First-principles data

According to LDA, PSiV in P4/nmm, tetragonal has a net spin moment of 0.00 Bohr magnetons per atom.
According to r2SCAN, CaPb3 in Pm-3m, cubic has a net spin moment of 0.00 Bohr magnetons per atom.
According to r²SCAN+U+rVV10, caesium nickel chloride in Pm-3m, cubic has a net spin moment of 0.00 Bohr magnetons per atom.
According to r2SCAN, HgCoMn2Se4 in Pmn21 has a net spin moment of 0.88 Bohr magnetons per atom.
At the PBE level, CsCl-type InLa in Pm-3m, cubic shows a net spin moment of 0.00 Bohr magnetons per atom.
At the r²SCAN+rVV10 level, BiLuTh in I4/mmm, tetragonal shows a net spin moment of 0.00 Bohr magnetons per atom.
According to r2SCAN, Cd2PdSr5 in Fmmm, orthorhombic has a net spin moment of 0.03 Bohr magnetons per atom.
According to r²SCAN+rVV10, Cl2S8VW4 in P3m1, trigonal has a net spin moment of 0.00 Bohr magnetons per atom.
At the r²SCAN+rVV10 level, CsNaS in P4/nmm, tetragonal shows a net spin moment of 0.00 Bohr magnetons per atom.
At the r²SCAN+U level, Li2Co3NbO8 in P63mc shows a net spin moment of 0.00 Bohr magnetons per atom.
At the r²SCAN+U level, FeLi3NbO5 in Cm, monoclinic shows a net spin moment of 0.00 Bohr magnetons per atom.
At the r2SCAN level, H4ScV in P63/mmc, hexagonal shows a net spin moment of 0.16 Bohr magnetons per atom.
According to r²SCAN+D4, H4HgSi in P21/m, monoclinic has a net spin moment of 0.00 Bohr magnetons per atom.
At the PBE level, BBiF2O2 in P3121, trigonal shows a net spin moment of 0.00 Bohr magnetons per atom.
According to r²SCAN+rVV10, LaScOSe2 in P21/m has a net spin moment of 0.00 Bohr magnetons per atom.
According to r2SCAN, BiPtSe in P213, cubic has a net spin moment of 0.00 Bohr magnetons per atom.
At the r²SCAN+U level, CaCo4O5 in P21 shows a net spin moment of 0.00 Bohr magnetons per atom.
At the r²SCAN+U level, Mn3O12Pb5 in R3, rhombohedral shows a net spin moment of 0.15 Bohr magnetons per atom.
According to PBE, PtTm3 in Pm-3m, cubic (remark: 4f moments left out) has a net spin moment of 0.00 Bohr magnetons per atom.
According to r2SCAN, IrTeBr in P3m1 has a net spin moment of 0.00 Bohr magnetons per atom.
According to r2SCAN, BFe3Mn in Cmcm, orthorhombic has a net spin moment of 2.06 Bohr magnetons per atom.
According to r2SCAN, RbSn in P-43m, cubic has a net spin moment of 0.00 Bohr magnetons per atom.
According to r2SCAN, CdKP in P4/nmm, tetragonal has a net spin moment of 0.00 Bohr magnetons per atom.
According to r2SCAN, AlSc2 in I4/mmm, tetragonal (remark: the magnetic order is undecided) has a net spin moment of 0.00 Bohr magnetons per atom.